Calculated properties

According to DFT-PBEsol, FePd3Ni12 [P4/mmm] has a mean density of states in a window of roughly ±0.4 eV centred on EF of 1.326 states/eV per atom, a spin polarization near EF of -58.95 % and a largest local spin magnetic moment μ_spin of 2.805 μB.
According to rMS-RPBEl, PbHg3Te4 [Amm2] (Imm2 order) (remark: doubtful: a label or description may not fit the structure that was computed) has a mean density of states in a window of roughly ±0.4 eV centred on EF of 0.227 states/eV per atom.
At the DFT-PBEsol level, Al3Se2S [C2/m] (C2/m order) shows a mean density of states in a window of roughly ±0.4 eV centred on EF of 0.403 states/eV per atom and a ΔE relative to the Immm configuration of 1.000 meV atom⁻¹.
At the MGGAC level, TiIrSi [Pnma] (+1% uniaxial strain along [001]) shows a mean density of states in a window of roughly ±0.4 eV centred on EF of 0.602 states/eV per atom.
At the DFT (LDA) level, RbK2P [Pm-3m] shows a mean density of states in a window of roughly ±0.4 eV centred on EF of 0.507 states/eV per atom.
At the DFT-r2SCAN level, Co3Pd2 [R-3m] (no spin) shows a mean density of states in a window of roughly ±0.4 eV centred on EF of 2.153 states/eV per atom and a total energy with respect to the ferromagnetically initialised solution of 724.9 meV per Co atom.
At the DFT-PBEsol level, Mn7Pd9 [I4/mmm] (-1.2% biaxial strain in the (110) plane) (remark: not the ground state) shows a mean density of states in a window of roughly ±0.4 eV centred on EF of 0.492 states/eV per atom, a spin polarization near EF of -19.73 %, a largest local spin magnetic moment μ_spin of 3.882 μB, a strain-induced change in total energy of 3.208 meV atom⁻¹ and a mean in-plane stress σ∥ (positive = tensile) of -2.793 GPa.
According to DFT (LDA), PbSi6C3Ge4 [Cm] has a mean density of states in a window of roughly ±0.4 eV centred on EF of 0.188 states/eV per atom.
At the DFT-r2SCAN level, Nb5B6 [Cmmm] (-0.8% biaxial strain in the (100) plane) shows a mean density of states in a window of roughly ±0.4 eV centred on EF of 0.263 states/eV per atom, a strain-induced change in total energy of 2.663 meV atom⁻¹ and a mean in-plane stress σ∥ (positive = tensile) of -4.974 GPa.
At the DFT-HSE06 level, Sn2GeTeSe3 [P1] shows a mean density of states in a window of roughly ±0.4 eV centred on EF of 0.291 states/eV per atom.
At the DFT-PBEsol level, TiRh4ZnCdAl [P4mm] shows a mean density of states in a window of roughly ±0.4 eV centred on EF of 0.280 states/eV per atom.
According to SOGGA, Ta3Nb3W4Mo4 [Cmmm] has a mean density of states in a window of roughly ±0.4 eV centred on EF of 0.638 states/eV per atom.
According to DFT-PBEsol, La2IrO5 [I4/m] (at 10 GPa) has a mean density of states in a window of roughly ±0.4 eV centred on EF of 0.520 states/eV per atom.
According to LDA (VWN), TiMo3S6Te2 [P3m1] (on the lattice of ZrMo3S6Te2) has a mean density of states in a window of roughly ±0.4 eV centred on EF of 0.242 states/eV per atom.
At the DFT-r2SCAN level, HfTaO4 [P4/nmm] (at 5 GPa) (remark: doubtful: the average over energy may be far from the value at the Fermi level itself, and can even change the other way) shows a mean density of states in a window of roughly ±0.4 eV centred on EF of 0.648 states/eV per atom.
According to DFT-PBEsol, HfTi7S8 [P-6m2] (remark: doubtful: the average over energy may be far from the value at the Fermi level itself, and can even change the other way) has a mean density of states in a window of roughly ±0.4 eV centred on EF of 0.296 states/eV per atom.